First-principles data

| formula | method | result |
|---|---|---|
| AlIn3Sb4 at a strain of −2% | VASP (HSE06, coarse mesh) | log10 of the direct hole Auger coefficient Cp -28.86 cm⁶/s; height of the lowest X or L valley 0.256 eV |
| GaIn3As4 at +2% strain | golden rule with model ε(q) on k·p from HSE with spin-orbit coupling, exact exchange interpolated by composition | log10 of the direct hole Auger coefficient Cp -27.61 cm⁶/s |
| GaIn3As3Sb at −1% strain | golden rule with model ε(q) on k·p from HSE with spin-orbit coupling, exact exchange interpolated by composition | log10 of the direct hole Auger coefficient Cp -26.28 cm⁶/s |
| In4As3Sb at a strain of −1% | golden rule with model ε(q) on k·p from HSE with spin-orbit coupling, exact exchange interpolated by composition | log10 of the direct hole Auger coefficient Cp -25.83 cm⁶/s |
| InSb at a strain of +0.4% | golden rule with model ε(q) on k·p from HSE with spin-orbit coupling, exact exchange interpolated by composition | log10 of the direct hole Auger coefficient Cp -26.03 cm⁶/s |
| InAs at a strain of +1.3% | VASP (HSE06, coarse mesh) | log10 of the direct hole Auger coefficient Cp -27.27 cm⁶/s; height of the lowest X or L valley 1.19 eV |